DFT results

With ωB97M-V//ωB97X-D3(BJ), we obtain for the reactant complex of the gas-phase protolysis TaH2Cp2F + HF → TaHCp2F2 + H2 (singlet) (remark: not checked against measurements) an enthalpy at 298 K relative to the separated reactants of -54.4 kJ/mol. Calculations on the reaction HCHO* → HCO* + H* on Rh(100) with optB88-vdW//rev-vdW-DF2 (remark: the same calculation in rev-vdW-DF2 missed its lab check) yield an activation barrier from the adsorbed reactant of 0.13 eV and an energy of the transition state relative to the gas-phase reactant of -1.31 eV. Calculations on an O atom (bonded to 3 Ga; 2.83 Å from the defect) at an O vacancy holding one H (charge -1; as H on metal; the missing O was bonded to 2 Ga and 1 Zn; nearest metals Ga at 1.5 Å, Ga at 1.7 Å, Zn at 2.3 Å, Ga at 3.2 Å and Ga at 3.3 Å) in amorphous mixed oxide of indium, gallium and zinc in the atomic proportions 1:3:2 with r²SCAN (remark: such values missed their lab check; a learned potential made the glass; metals trap two of the electrons, and in HSE06 such forms are almost never as stable as charge +1) yield a quadrupole coupling C_Q of ¹⁷O of 5.71 MHz and a field-gradient asymmetry η of 0.34. With r²SCAN, we obtain for a Zn atom (bonded to 5 O; 2.15 Å from the defect) at an O vacancy with two H 3.6 and 3.9 Å away (charge +2; as one H on metal and a hydroxyl; the missing O was bonded to 1 In and 3 Zn; the metals nearest to the vacant site are Zn at 1.7 Å, Zn at 2.2 Å, Zn at 2.2 Å, In at 2.5 Å and Zn at 3.0 Å) in amorphous mixed oxide of indium, gallium and zinc in the atomic proportions 2:1:3 (remark: not checked against measurements; a learned potential made the glass; without the cell's charged background, about 0.2 eV higher per unit of positive charge; with the core hole its sign may differ) an initial-state Zn 1s binding-energy shift (relative to its element's mean in the defect-free film) of 0.11 eV and an initial-state Zn 1s binding-energy shift (relative to the same atom without the defect) of -0.10 eV. With r²SCAN, we obtain for N on Ge's site near the interface of pseudomorphic Si0.5Ge0.5 on Si(001) (3.1 Å into the Si0.5Ge0.5 from interface 1) (remark: one site in one model; shallow levels aren't counted) a stable charge with the Fermi level at the VBM of Si0.5Ge0.5 of 0.00 e and a stable charge with the Fermi level at the CBM of Si0.5Ge0.5 of -1 e. Calculations on a C atom (in C8H21HfO4; bonded to 2 H, O and C; C-O 1.45 Å, C-C 1.51 Å) of reacted Hf(OEt)4 (turned into C8H21HfO4 (with H from the slab, on Ru)) on Ru(0001), with a full layer of H in fcc hollows (coverage 0.63 per nm²) with r2SCAN+rVV10 (remark: other products may be lower) yield a bond length C-H of 1.09 Å and a height above the adsorbate-free surface's top heavy atom of 3.6 Å. With HSE, we obtain for the carbon-vacancy pair (C(O)–V(O)) in β-gallium oxide in C2/m, No. 12 (on the O site with 4 Ga neighbours at a mean 2.01 Å and the O site with 3 Ga neighbours at a mean 1.87 Å, net spin 1 μB at charge -1 and 0 μB at charge -2, in a metastable form at charge -1) (remark: one charge is never the lowest (negative U); the carrier changes its orbital on the way; the host also self-traps holes; such barriers missed their lab check, and real ones can be far lower) a Marcus capture barrier (hole capture at charge -2) of 0.85 eV. Calculations on an O atom (bonded to 3 Ga; 3.88 Å from the defect) at interstitial H (charge +1; as a hydroxyl; nearest metals Zn at 2.4 Å, Ga at 2.5 Å, Ga at 2.8 Å, Ga at 2.8 Å and Ga at 2.9 Å) in amorphous gallium-zinc oxide (2:1 Ga:Zn) with r²SCAN (remark: not checked against measurements; a learned potential made the glass; includes a lasting rearrangement of the glass; without the cell's charged background, about 0.2 eV higher per unit of positive charge; with the core hole its sign may differ) yield an initial-state O 1s binding-energy shift (relative to its element's mean in the defect-free film) of 0.49 eV and an initial-state O 1s binding-energy shift (relative to the same atom without the defect) of 0.22 eV. With r2SCAN ΔSCF on r2SCAN+rVV10 geometries, we obtain for an O atom (bonded to C and Hf; accepting an H bond from O; one of 4 alike) of intact adsorbed Hf(OiPr)4 on amorphous SiO₂ surface at a coverage of 4.1 OH per nm² (coverage 0.34 per nm²) (remark: its lab check passed, but had no case like this; one small patch, and a learned potential made the glass; the surface is metastable, as it has a lower form; at best metastable, as a reacted form is lower) a core-level O 1s binding energy (from the vacuum level of the adsorbate-free surface, calibrated to one measured line) of 536.34 eV, a core-level O 1s binding-energy shift (relative to the substrate's own line) of -1.87 eV, an initial-state part of the O 1s shift (relative to the substrate's own line) of -1.26 eV and a final-state (screening) part of the O 1s shift (relative to the substrate's own line) of -0.61 eV. With PBEsol (partly with r2SCAN force constants) + T-matrix and Boltzmann transport, we obtain for a substitutional nitrogen impurity at the oxygen site in wurtzite zinc oxide (charge +1, 2 unpaired electrons, no free-carrier scattering, 1e20 defects/cm³) (remark: the same calculation in r2SCAN missed its lab check on dopants that give free carriers; the defect's scattering is probably a little low; leaves out scattering by the defect's spin or reorientation; from a small supercell, whose images affect the defect strongly; the longest shear waves are probably too slow; sensitive to a small gap between the defect's levels) a mean phonon-defect scattering rate from the force-constant change alone (0.5 THz) of 0.11 ns⁻¹ and a mean phonon-defect scattering rate from the force-constant change alone (1 THz) of 1.4 ns⁻¹. Calculations on B on Mg's site next to a vacancy of Mg in MgO in Fm-3m (charge 0, spin 1/2, about Cs symmetry, nucleus: O with 5 Mg at 2.02 to 2.07 Å, 3.06 Å from the atom with the most spin, mean of 2 alike) with r2SCAN on HSE06 geometries (remark: HSE06, which gave the structure, may spread the hole too far; in a test radical the isotropic part was over 25% off the all-electron value) yield an isotropic ¹⁷O hyperfine coupling a of -8.12 MHz and an axial ¹⁷O hyperfine coupling b (A∥ = a + 2b) of -10.9 MHz. With r²SCAN, we obtain for an In vacancy near the HfO₂/InAs(001) interface with In termination (1.0 Å into the InAs from interface 2, the lower cation-terminated (001) face of InAs against HfO2, at a site bonded to 2 As + 2 O, Fermi level at the VBM of InAs, against tetragonal In) (remark: one site in one model; includes a wider rearrangement of the stack; not checked against measurements) a formation energy (charge -2) of 4.11 eV and a formation energy (charge -3) of 4.45 eV.